First-principles data

When Nb2Co8NiAl [P3m1] is calculated with DFT (PBEsol), the volume per atom is 11.6 Å³ per atom.
When LiGe2 [R-3m] (uniaxial strain ∥ [0001]: +2%) is calculated with DFT-LDA, the calculated band gap is 0.00 eV.
We ran DFT-LDA on YGaGe [P6_3/mmc] (remark: doubtful: it includes the strain energy of another functional's geometry) and found that its enthalpy of formation is -0.68 eV per atom.
When Ag2ZnSiSe2Te2 [C2] is calculated with PET-OMAD-S+D3(BJ) (machine-learned potential), the compression modulus is 55 GPa.